Simulation summary

Formula, Space group, Method, Volume [Å³ per atom]
triclinic GaO10V5, P-1, r2SCAN+U, 10.2
trigonal CoF6Si, P312, r2SCAN+U, 10.5
monoclinic BaO6OsRu, P2/m, DFT-r2SCAN, 15.1
monoclinic Au2Cr, C2/m, DFT-r2SCAN, 16.7